Calculated properties

| Compound | Space group | Case | Theory | Remark | Result |
|---|---|---|---|---|---|
| trigonal W2C | P-31m, No. 162 | Ni(i) | optB86b-vdW on r2SCAN geometries | not checked against measurements | dissolution energy of Ni, referenced to bulk Ni 2.18 eV |
| SiO2 glass with six Si atoms per OH group (represented by Si36O75H6) | - | one Ne atom, lowest-energy interstitial site of one cell, centre 3.03 Å from the nearest pristine host atom, shortest contact with the host Ne···O 3.04 Å | PBE0-D3(BJ) on r2SCAN+rVV10 geometries | not checked against measurements; the glass is a bond-switching model | ΔE_sol (free gas → dissolved state, negative if exothermic) -0.09 eV |
| an extra Cu atom in amorphous Si2N2O | - | charge +1, Fermi level at mid-gap, mean over cells' lowest sites | PBEsol on r2SCAN geometries | not checked against measurements; a learned potential made the glass; the guest binds to a flaw of the glass in some cells | dissolution energy relative to bulk Cu 1.50 eV; solution energy relative to an isolated Cu atom -2.58 eV |
| interstitially incorporated Ag in amorphous Cu50Ta50 | - | relaxed from the largest voids, site-averaged | RPBE on r2SCAN geometries | not checked against measurements; a learned potential made the glass | dissolution energy relative to bulk Ag 1.09 eV; transition-state solution energy for the easiest hop, relative to bulk silver 2.24 eV |